Simulation summary

breakdown of CH3C already adsorbed on molybdenum (111) into CH3* and adsorbed C | harmonic transition-state theory on optB88-vdW//rev-vdW-DF2 (remark: the same calculation in rev-vdW-DF2 missed its lab check on barriers) | 200 °C forward rate constant, log10(k/s⁻¹) 2.8 | 300 °C forward rate constant, log10(k/s⁻¹) 4.7 | 400 °C forward rate constant, log10(k/s⁻¹) 6.0 | log10(k_rev/s⁻¹) at 300 °C, per site at unit coverages 4.2
CO2(ads) → CO(ads) + O(ads) on the Ru(10-11) surface | harmonic transition-state theory on rev-vdW-DF2 (remark: this method missed its lab check on barriers) | 200 °C forward rate constant, log10(k/s⁻¹) 11.3 | 300 °C forward rate constant, log10(k/s⁻¹) 11.7 | 400 °C forward rate constant, log10(k/s⁻¹) 12.1 | log10(k_rev/s⁻¹) at 300 °C, per site at unit coverages -0.5 | common logarithm of the reaction probability per molecule striking the surface from the gas at 300 °C 0.0